| Formula | Case | Functional | Remark | ¹⁷O C_Q [MHz] |
|---|---|---|---|---|
| amorphous In-Zn oxide (In:Zn = 1:2) | O atom (bonded to 4 Zn at 1.91 to 2.13 Å), defect-free, quenched sample 2 | r²SCAN with semicore states | such values missed their lab check; a learned potential made the glass | 3.24 |
| amorphous InGaZnO4 | O atom (bonded to 3 In; 3.43 Å from the defect) at an O vacancy holding two H (charge +2; as one H on metal and a hydroxyl; the missing O was bonded to 1 In, 1 Ga and 1 Zn; nearest metals Zn at 1.9 Å, Ga at 2.0 Å, In at 2.5 Å, Ga at 2.7 Å and Ga at 3.1 Å) | HSE06 on r²SCAN geometries | such values missed their lab check; a learned potential made the glass | 5.06 |